Computed values

Compound & Space group & Theory & Remark & Effective mass of electrons [m₀] \\
\hline
Rb$_{2}$ZrClI$_{2}$Br$_{3}$ & #42 & mBEEF & doubtful & 1.84 \\